Simulation summary

Calculations on SnSi3O8 (C2, #5) (under biaxial strain of +4.5% in the (001) plane, other dimensions fixed) with DFT (r2SCAN) (remark: doubtful: the cells may differ in a second way, such as a distortion that only some of them made, so their differences needn't come from the stated change) yield a theoretical band gap of 4.34 eV.